crystal & symmetry & theory & energy separation ΔE to the next valence band [eV] \\
\hline
K2 Rb2 Sb2 Zn1 & R$\bar{3}$m & r²SCAN+rVV10 & 0.00 \\
As1 Cu1 Se2 & Pna2$_1$ & r²SCAN & 0.00 \\
In1 Sb1 Se5 Sr2 & Cmc2$_1$ & r²SCAN+rVV10 & 0.49 \\
Mg1 O4 Te1 & P2/c & r²SCAN & 0.13 \\